Calculated properties

Within HSE06 on r²SCAN geometries, an In atom (bonded to 6 O at 2.03 to 2.26 Å) in amorphous In-Ga-Zn oxide (In:Ga:Zn = 2:3:1) (defect-free, quenched sample 5) (remark: such values missed their lab check, which had only other elements; a learned potential made the glass) is found to have a ¹¹⁵In NQCC (C_Q) of -230 MHz.
the rearrangement of Hf(NH)Br3* into Hf(HBr)NBr2* on the Hf/N termination of HfN(100) was studied in r²SCAN+rVV10//rev-vdW-DF2 (remark: the same calculation in rev-vdW-DF2 missed its lab check), where its Ea from the adsorbed reactant equals 3.51 eV.